Calculations on a defect pair of Li on the Ga site and an interstitial Li atom in GaN (gallium nitride) (charge +1, spin 1, about Cs symmetry, nucleus: Li with 3 N at 1.96 to 2.04 Å, 1 Li at 2.09 Å and 4 Ga at 2.43 to 2.63 Å, part of the defect, 1.96 Å from the atom with the most spin) with DD-PBE0 on HSE06 geometries yield an a_iso(⁷Li) of 4.12 MHz, an axial component b of the ⁷Li hyperfine tensor (A∥ = A_iso + 2b) of 1.92 MHz, an e²qQ/h for ⁷Li of -0.26 MHz and a net spin within the atom's Voronoi cell of 0.029 electrons.

Calculations on a defect pair of Be on the Al site and Li on the Al site in AlN (aluminum nitride) (charge -1, spin 1, about C1 symmetry, nucleus: Li with 4 N at 1.91 to 2.30 Å, part of the defect, 2.18 Å from the atom with the most spin) with r2SCAN on HSE06 geometries yield an a_iso(⁷Li) of -4.51 MHz, an axial component b of the ⁷Li hyperfine tensor (A∥ = A_iso + 2b) of -1.47 MHz, an e²qQ/h for ⁷Li of 0.36 MHz and a net spin within the atom's Voronoi cell of 0.066 electrons.

With DD-PBE0 on HSE06 geometries, we obtain for a defect pair of Li on the Ga site and Sn on the Ga site in beta-gallium oxide (C2/m) (charge +1, spin 1, on the Ga site with 4 O at a mean 1.84 Å and the Ga site with 6 O at a mean 2.00 Å, about Cs symmetry, nucleus: Li with 4 O at 1.83 to 1.93 Å, part of the defect, 1.93 Å from the atom with the most spin) an a_iso(⁷Li) of -3.52 MHz, an axial component b of the ⁷Li hyperfine tensor (A∥ = A_iso + 2b) of -1.28 MHz, an e²qQ/h for ⁷Li of 0.26 MHz and a net spin within the atom's Voronoi cell of -0.007 electrons.